At the HSE06+D3(BJ) level, Y2N in R-3m shows a computed E_gap of 0.00 eV.
At the DFT (r2SCAN) level, NbTaIn2O8 in P2 shows an average nearest-neighbor distance around Ta (CN = 6) of 2.001 Å and an average nearest-neighbor distance around Nb (CN = 6) of 2.007 Å.
According to DFT (PBEsol), MoHf3 in Immm has a density of electronic states g(E) within roughly 0.2 eV on either side of the Fermi level of 0.955 states/eV per atom, an average v_F of 3.704 10⁵ m/s, a G_VRH of 59.25 GPa, an E_Hill of 154.2 GPa, a Hill-averaged Poisson ratio of 0.301 and a longitudinal acoustic velocity (polycrystalline average) of 3.961 km s⁻¹.
At the PET-OMAD-S (machine-learned potential) level, ZnAgCd2 in Pm shows a G_VRH of 12.36 GPa, an E_Hill of 35.25 GPa, a Hill-averaged Poisson ratio of 0.426, a longitudinal acoustic velocity (polycrystalline average) of 3.210 km s⁻¹, a polycrystalline shear wave velocity of 1.155 km s⁻¹ and a Debye characteristic temperature from elastic data of 149.5 K.
At the PET-OMat-S (machine-learned potential) level, BaCuAl2 in R-3m shows a mean atomic volume of 25.0 Å³/atom.
In experiments on CdS (P63mc), the thermal conductivity is 20 W/(m K) (300 K, approximate). In experiments on CdS (greenockite, P63mc), the thermal conductivity is 14 W/(m K) (in the basal plane). At the DFT (r2SCAN) level, CdS (cadmium sulfide) in P42/mnm (remark: doubtful) shows a lattice thermal conductivity (κ_xx + κ_yy + κ_zz)/3 at 300 K of 6.162 W m-1 K-1, a κ_L (⊥ c, 300 K) of 5.574 W m-1 K-1 and a direction-averaged lattice contribution to the thermal conductivity at 300 K with every element isotopically pure of 6.307 W m-1 K-1.
At the optB88-vdW level, YCaC4 in Cmmm (+3% uniaxial strain along [001]) (remark: without LO-TO splitting) shows a highest phonon wavenumber at q = 0 (without LO–TO splitting) of 1772 1/cm.
At the DFT (PBEsol) level, Rh3ScB2 in P6/mmm shows a density of electronic states g(E) within roughly 0.4 eV on either side of the Fermi level of 0.437 states/eV per atom.